crystal  symmetry  theory  ρ_calc [g/cm3]  cohesion energy [eV/atom]  electronic DOS g(E_F) [per eV per atom]
NiBi2  C2/m  r2SCAN+rVV10  11.26  3.33  0.451
Mn₂Co₃  #139  r²SCAN  8.09  4.26  0.62